- Cu3Ag in P4/mmm, neutral silver-site vacancy (V_Ag), copper-rich, 32 atoms/cell: PET-MAD-S 1.6 (machine-learned potential) defect formation energy 1.16 eV
- Al3Ru4Ti in I4/mmm, neutral aluminum-site vacancy (V_Al) (site 2 of 2), 32-atom supercell, referenced to the pure elements: rev-vdW-DF2 (remark: doubtful: it includes the strain energy of another functional's geometry) defect formation energy 4.28 eV
- BiTeO4 in Cc, neutral oxygen-site vacancy (V_O) (site 8 of 8), 24-atom supercell, referenced to the pure elements: mBEEF (remark: doubtful: it includes the strain energy of another functional's geometry) defect formation energy 2.03 eV
- Fe11Ge5 in Pm-3m, neutral iron-on-germanium antisite (Fe_Ge) (site 2 of 3), germanium-rich, 32 atoms/cell: r2SCAN+rVV10 (remark: doubtful: it includes the strain energy of another functional's geometry) defect formation energy 0.14 eV
- Ge6SnSe8, neutral Ge vacancy in a sheet, 30-atom cell, from the pure elements: PET-OMat-S+D3(BJ) (machine-learned potential) defect formation energy 1.03 eV
- TiZrCSe in P-6m2, neutral nitrogen in an interstitial position (N_i), 32-atom supercell, referenced to the pure elements: rSCAN (remark: doubtful: it includes the strain energy of another functional's geometry) defect formation energy 1.49 eV
- Y4SiPTe2 in P2/m, neutral yttrium-site vacancy (V_Y) (next to 2 P, 1 Si and 3 Te), 32-atom supercell, referenced to the pure elements: DFT-PBEsol defect formation energy 3.91 eV
- SnPt6Mg in P4/mmm, neutral platinum-site vacancy (V_Pt) (next to 2 Mg, 8 Pt and 2 Sn), 32-atom supercell, referenced to the pure elements: DFT-r2SCAN defect formation energy 1.26 eV
- BiAg5Te6 in C2/m, neutral silver-on-tellurium antisite (Ag_Te) (site 2 of 2), 36-atom supercell, referenced to the pure elements: rMS-RPBEl (remark: doubtful: it includes the strain energy of another functional's geometry) defect formation energy 0.63 eV
- Pb8S4Se3Te in P-1, neutral tellurium-on-lead antisite (Te_Pb) (site 1 of 4), 32-atom supercell, referenced to the pure elements: BEEF-vdW (remark: doubtful: it includes the strain energy of another functional's geometry) defect formation energy 2.15 eV
- HfTi3O8 in C222, neutral Hf-on-Ti antisite (site 2 of 2), 36-atom cell, from the pure elements: MACE-MPA-0+D3(BJ) (machine-learned potential) defect formation energy -1.38 eV
- AgYSeTe in Cmm2, neutral selenium-on-silver antisite (Se_Ag), 32-atom supercell, referenced to the pure elements: r2SCAN+SOC (remark: doubtful: it includes the strain energy of another functional's geometry) defect formation energy 1.07 eV